Within DFT-HSE06, RbNF6 [R-3] is found to have a calculated band gap of 4.62 eV.
Ag2HgGeTe2Se2 [C2] was studied in GW (G0W0 from HSE06), where its calculated band gap equals 0.72 eV.
Ca₈Fe₅W₃O₂₄ [P1̄] was studied in r2SCAN+U (remark: metallic, and in good metals electrons carry most of the heat), where its bulk over shear modulus equals 1.95, its longitudinal sound speed equals 7.08 km/s, its transverse sound speed equals 3.91 km/s, its mean sound speed equals 4.35 km/s, its Debye temperature equals 573 K and its minimum lattice thermal conductivity equals 1.6 W/(m K).
Sr₂RhPdBi₄ [Amm2] was studied in r2SCAN+rVV10, where its resistivity times mean free path along worst axis equals 68.3 ×10⁻¹⁶ Ω m².
RbRhAs₂O₇ [P1̄] was studied in DFT-HSE06, where its calculated band gap equals 3.34 eV.
Within r2SCAN+rVV10, Ba₃Si₂As₄ [C2/c] is found to have a mean Bader charge (Ba) of 1.35 e, a mean Bader charge (Si) of 0.85 e and a mean Bader charge (As) of -1.44 e.
Within DFT-r2SCAN, BaGa₂Si₂ [Pnma] is found to have an absorption of a small sphere in water (400 to 700 nm) of 7.4 μm²/μm³ and an absorption of a small sphere in water (700 to 1350 nm) of 2.4 μm²/μm³.
Within r2SCAN+rVV10, RbNaPuCl₆ [P3̄1c] is found to have a bulk modulus of 12 GPa.
SrPt2Zn9 [I41/amd] was studied in DFT-r2SCAN, where its field gradient Vzz (Sr) equals 0.26 ×10²¹ V/m², its field gradient's asymmetry (Sr) equals 0.00, its quadrupole coupling size (Sr) equals 1.91 MHz and its highest NQR line (Sr) equals 0.318 MHz.
Within r2SCAN+rVV10, Cu₃TaTe₂Se₂ [Cmm2] is found to have a field gradient Vzz (Se) of -9.18 ×10²¹ V/m² and a field gradient's asymmetry (Se) of 0.02.
Within r2SCAN + spin-orbit coupling, C₁₅H₁₄N₂O₆ [P1̄] is found to have a valence spin splitting of 0.00 meV, a valence spin splitting coefficient α of 0.00 eV Å, a conduction spin splitting of 0.00 meV and a conduction spin splitting coefficient α of 0.00 eV Å.
Within r2SCAN shifted to the HSE06 gap, PdIrF₆ [R3̄] is found to have a refractive index at long wavelengths of 2.03, an electronic permittivity of 4.13, a refractive index at 589 nm of 2.43, a birefringence at long wavelengths of 0.146, a birefringence at 589 nm of 0.469 and an onset of direct absorption at 1 per μm of 2.04 eV.
Within DFT-r2SCAN, SrAgGa₂Sn [Imm2] is found to have a volume of 23.4 Å³ per atom.
Within DFT-r2SCAN, Ni₂B [I4/mcm] is found to have a field gradient Vzz (Ni) of 3.65 ×10²¹ V/m², a field gradient's asymmetry (Ni) of 0.20, a quadrupole coupling size (Ni) of 14.3 MHz, a highest NQR line (Ni) of 7.20 MHz, a field gradient Vzz (B) of 0.80 ×10²¹ V/m² and a field gradient's asymmetry (B) of 0.00.
Sr₂IrPd₃As₄ [P4̄m2] was studied in DFT-r2SCAN, where its volume equals 19.7 Å³ per atom.
Within DFT-r2SCAN, HfNi₄Ir [F4̄3m] is found to have a calculated band gap of 0.00 eV.